Computed values

| Compound | Symmetry | Case | Theory | Remark | Electron effective mass [m₀] | expt. |
|---|---|---|---|---|---|---|
| BaSrSb4O12 | P2/m | - | vdW-DF2 | - | 0.40 | - |
| GeSe | - | two-dimensional structure | WC | doubtful | 0.20 | - |
| W2Mo2S3Se5 | P3m1 | - | PBE+D3(BJ) | - | 0.55 | - |
| WMoSe4 | - | two-dimensional structure, under an in-plane biaxial strain of +0.8% | PBE | - | 0.42 | - |
| monoclinic Al8Se5S3 | Pm, no. 6 | ε_biax = +2.4% in the (001) plane, all other strains zero | GLLB-SC | doubtful | 0.51 | - |
| tetragonal CaSrTi2O6 | P4/mmm, no. 123 | under 6 GPa | RPBE | - | 0.56 | - |
| Sb2Se3 | - | two-dimensional structure, under an in-plane biaxial strain of +4% | PBEsol | - | 0.12 | - |
| tetragonal Ag5Cl4Br | I4/mmm, no. 139 | - | PBE+D3(BJ) | - | 0.25 | - |
| orthorhombic Ta2O5 | Pmm2, no. 25 | ε_biax = +1% in the (100) plane | PBE | - | 0.58 | - |
| HfZrO4 | P-4m2 | - | PBE | - | 0.88 | - |
| rhombohedral GeC | R-3m, no. 166 | under 3 GPa | GFN1-xTB (tight binding) | doubtful: it relaxed to a cell whose proportions differ from the given one's by over 8% | 0.45 | - |
| cubic TiO2 | Fm-3m, no. 225 | at the lattice parameters of ZrO2 | BLYP | - | 1.08 | unstrained TiO2 (anatase, I41/amd): electron mass = 1 m_e (single crystal) |
| CsCl-type RbBr | Pm-3m, no. 221 | +1.5% uniaxial deformation along [110] | PBE | - | 0.33 | - |
| GaB4P5 | Cm | - | PBE+D3(BJ) | - | 0.30 | - |
| orthorhombic Al3AsSb2 | Imm2, no. 44 | - | WC | doubtful | 0.09 | - |
| rhombohedral GeSi4C5 | R3m, no. 160 | ε_biax = -1.5% in the (0001) plane | PBE | - | 0.33 | - |